Calculated properties

Ge2C (space group I-4m2, tetragonal), C-site N (N(C)), 10% N
functional: GFN1-xTB (tight binding)
remark: doubtful: the average over energy may be far from the value at the Fermi level itself, and can even change the other way
density of states within about 0.4 eV of the Fermi energy: 0.114 states/eV per atom